Computed values

We ran r2SCAN+rVV10 on BiTaS₄ in C2/m, No. 12 (remark: has imaginary modes; without LO-TO splitting) and found that its highest optical phonon frequency at Γ is 351 cm^-1.
We ran r²SCAN on Sr2YAlS5 in Cmc21 and found that its maximum thickness-shear electromechanical coupling coefficient k² is 0.4 %, its maximum effective transverse piezoelectric coefficient e31,f is 0.20 C/m2 and its maximum thin-film energy harvesting figure of merit is 0.39 GPa.
We ran r²SCAN on 4H-SiC and found that its average linear thermal expansion coefficient at 1000 K is 5.1 10⁻⁶/K and its average linear thermal expansion coefficient at 1300 K is 5.2 10⁻⁶/K.
When Ti₂NbC in C2/m, No. 12 is calculated with r²SCAN, the electrical resistivity at 300 K is 43.0 micro-ohm cm.